Computed values

According to r2SCAN+U+rVV10, the (001) surface of W3Re2O16 [C2] has an ionization energy (IE) calculated with a semilocal XC functional of 8.80 eV and a CBM depth below vacuum (semi-local functional) of 6.02 eV.